{"compound": "cubic Li3AgBr4", "space_group": "#221", "method": "PBE", "remark": "doubtful: it includes the strain energy of another functional's geometry", "energy of mixing from AgBr and LiBr in the Fm-3m structure [meV/atom]": 14.71}